First-principles data

anatase TiO2, (001) film at 0% biaxial strain, space group I41/amd, the ideal anatase cell's axes a ≤ b, single domain at 0 K and fixed strain / r2SCAN+rVV10 with PBEsol's Born charges and ε∞ (remark: this method missed its lab check) / mean static permittivity 47.7 / static permittivity normal to the film 27.8 / static permittivity along a 57.7 / static permittivity along b 57.7 / static permittivity along c 27.8
HfO₂ (polar orthorhombic Pca2₁) doped with Sr on 9.38% of the cation sublattice and charge-balanced by vacancies on 4.69% of O sites, fully relaxed, single Hf₂₉Sr₃O₆₁ SQS / r2SCAN+rVV10 (remark: the polar phase is strongly distorted) / mean static permittivity (at fixed strain) 26.3 / static permittivity along the long axis a (at fixed strain) 21.1 / static permittivity along b (at fixed strain) 25.5 / static permittivity along the polar axis c (at fixed strain) 32.2
anatase TiO2 with 2 Y for Ti and 2 interstitial Li in 8 formula units, lowest arrangement found, stress-free, space group P-1, the ideal anatase cell's axes a ≤ b, single domain at 0 K and fixed strain / DFT (LDA) (remark: the same calculation in r2SCAN+rVV10 missed its lab check; the anatase cell is partly reconstructed) / mean static permittivity 37.5 / static permittivity along a 54.0 / static permittivity along b 30.0 / static permittivity along c 28.6
t-phase (P42/nmc) ZrO₂ with Al and Sc dopants on 3.12% and 3.12% of the cation sites and compensating vacancies on 1.56% of the O sublattice, fully relaxed, single Zr₃₀AlScO₆₃ SQS / r2SCAN+rVV10 (remark: this method missed its lab check) / mean static permittivity (at fixed strain) 44.0 / lowest principal static permittivity (at fixed strain) 20.0 / middle principal static permittivity (at fixed strain) 51.4 / highest principal static permittivity (at fixed strain) 60.6
HfO₂ (monoclinic, P21/c), lattice-matched to the polar phase's (111) plane under +2% biaxial strain, in its own preferred orientation by energy / DFT (r2SCAN) (remark: not checked against measurements) / mean static permittivity (at fixed strain) 18.7 / static permittivity normal to the film (at fixed strain, with its long axis at about 55° to the film's normal, its twofold axis at about 55° to the film's normal and the normal within its obtuse angle) 19.6 / mean optical permittivity 4.69 / lowest principal static permittivity (at fixed strain) 15.3 / middle principal static permittivity (at fixed strain) 20.0 / highest principal static permittivity (at fixed strain) 20.8
t-ZrO₂:Sc (P42/nmc) with 6.25% Sc on the cation sublattice and 1.56% charge-compensating V_O on the O sublattice, epitaxially strained to the (111) plane of the polar phase at +2% biaxial strain, in its own lowest-energy orientation, single Zr₃₀Sc₂O₆₃ SQS / DFT-PBEsol (remark: the same calculation in r2SCAN+rVV10 missed its lab check; the tetragonal cell is distorted, and is tetragonal only on average) / mean static permittivity (at fixed strain) 34.5 / static permittivity normal to the film (at fixed strain, with its fourfold axis at about 55° to the film's normal) 28.3 / lowest principal static permittivity (at fixed strain) 21.2 / middle principal static permittivity (at fixed strain) 34.1 / highest principal static permittivity (at fixed strain) 48.2
polar orthorhombic Hf₀.₅Zr₀.₅O₂ (space group 29) with a cation-site Ti fraction of 12.5%, fully relaxed, single Hf₁₄Zr₁₄Ti₄O₆₄ SQS / hybrid DFT (HSE06) / mean static permittivity (at fixed strain) 31.9 / static permittivity along the long axis a (at fixed strain) 23.3 / static permittivity along b (at fixed strain) 34.6 / static permittivity along the polar axis c (at fixed strain) 37.9
HfO₂ (polar orthorhombic Pca2₁) doped with Nd on 6.25% of the cation sublattice and charge-balanced by vacancies on 1.56% of O sites, film orientation (001), +2% biaxial strain, Hf₃₀Nd₂O₆₃ simulation cell, one quasi-random structure / r2SCAN+rVV10 (remark: not checked against measurements) / mean static permittivity (at fixed strain) 24.0 / static permittivity normal to the film (at fixed strain) 24.8 / mean optical permittivity 4.68 / static permittivity along the long axis a (at fixed strain) 20.6 / static permittivity along b (at fixed strain) 26.6 / static permittivity along the polar axis c (at fixed strain) 24.8
monoclinic (P21/c) HfO2 with Er on 6.25% of the cation sites and compensating vacancies on 1.56% of the O sites, clamped to the polar phase's (111) plane at +2% biaxial strain, in its own lowest orientation, one quasi-random Hf30Er2O63 cell / DFT-PBEsol (remark: not checked against measurements) / mean static permittivity (at fixed strain) 18.8 / static permittivity normal to the film (at fixed strain, with its long axis at about 55° to the film's normal, its twofold axis at about 55° to the film's normal and the normal within its obtuse angle) 19.4 / mean optical permittivity 5.03 / lowest principal static permittivity (at fixed strain) 15.8 / middle principal static permittivity (at fixed strain) 20.1 / highest principal static permittivity (at fixed strain) 20.6
rutile TiO2 with 2 Ga for Ti and 1 O vacancy in 8 formula units, lowest arrangement found, (110) film clamped to the lattice of MoO2, space group P1, the ideal rutile cell's axes a ≤ b, single domain at 0 K and fixed strain / DFT (LDA) (remark: the same calculation in r2SCAN+rVV10 missed its lab check; for one orientation of the dopants; the cell is polar, so this may be a frozen ferroelectric's response; undoped rutile TiO2 comes out much too soft) / mean static permittivity 48.6 / static permittivity normal to the film 35.3 / static permittivity along a 54.4 / static permittivity along b 54.9 / static permittivity along c 36.5
HfO₂ in the tetragonal P42/nmc phase with 6.25% cerium substitution on the cation sublattice, fully relaxed, single Hf₃₀Ce₂O₆₄ SQS / r2SCAN+rVV10 (remark: this method missed its lab check; functionals disagree widely) / mean static permittivity (at fixed strain) 73.6 / lowest principal static permittivity (at fixed strain) 18.4 / middle principal static permittivity (at fixed strain) 98.5 / highest principal static permittivity (at fixed strain) 103.9
lanthanum and fluorine co-doped monoclinic ZrO₂ (P21/c) with cation-site and anion-site dopant fractions of 3.12% and 1.56% respectively, fully relaxed, single Zr₃₁LaO₆₃F SQS / r2SCAN+rVV10 / mean static permittivity (at fixed strain) 20.0 / lowest principal static permittivity (at fixed strain) 16.6 / middle principal static permittivity (at fixed strain) 20.8 / highest principal static permittivity (at fixed strain) 22.7
rutile TiO₂ supercell (8 formula units) with 1 Ge substituting for Ti, monodomain C2/m phase under (001) epitaxial strain of 0%, referred to ideal rutile axes a ≤ b, fixed-strain response at 0 K / r2SCAN+rVV10 with PBEsol's Born charges and ε∞ (remark: this method missed its lab check; undoped rutile TiO2 comes out much too soft) / mean static permittivity 136 / static permittivity normal to the film 154 / static permittivity along a 127 / static permittivity along b 127 / static permittivity along c 154
anatase-type TiO₂ with Sn occupying 1 of the Ti sites in 8 formula units, single-domain P4̄2m phase at 0 K, (101) thin film with 0% in-plane biaxial strain, axes as in undistorted anatase, strain held fixed / DFT-PBEsol (remark: the same calculation in r2SCAN+rVV10 missed its lab check) / mean static permittivity 49.3 / static permittivity normal to the film 56.7 / static permittivity along a 61.5 / static permittivity along b 61.4 / static permittivity along c 24.9
monoclinic (P21/c) ZrO2 with Ge on 9.38% of the cation sites, stress-free, one quasi-random Zr29Ge3O64 cell / DFT (r2SCAN) / mean static permittivity (at fixed strain) 20.0 / lowest principal static permittivity (at fixed strain) 17.1 / middle principal static permittivity (at fixed strain) 20.5 / highest principal static permittivity (at fixed strain) 22.5
tetragonal (P42/nmc) Hf0.5Zr0.5O2 with Y on 12.5% of the cation sites and Ta on 12.5% of the cation sites, stress-free, one quasi-random Hf12Zr12Y4Ta4O64 cell / DFT (LDA) (remark: the same calculation in r2SCAN+rVV10 missed its lab check) / mean static permittivity (at fixed strain) 34.2 / lowest principal static permittivity (at fixed strain) 24.8 / middle principal static permittivity (at fixed strain) 38.0 / highest principal static permittivity (at fixed strain) 39.6